interstitial oxygen near the interface between amorphous HfO2 and the underlying amorphous In3GaZn2O8 (4.3 Å into the amorphous In3GaZn2O8 from interface 2, bonded to 2 In + 2 Zn at charge +2, bonded to 3 In + 1 Zn at charge -2) was studied in DFT-HSE06 (remark: one site in one model; the glass itself may hold the carrier; the defect moves or rebonds away from this site; its depth differs with its charge; this method missed its lab check; includes rebonding), where its vertical level above valence band of amorphous In3GaZn2O8 (charge +2 to +1) equals 2.18 eV, its relaxation energy after the vertical transition (charge +2 to +1) equals 1.49 eV and its mass-weighted displacement ΔQ between the charge states (+2/+1) equals 5.0 amu^½ Å.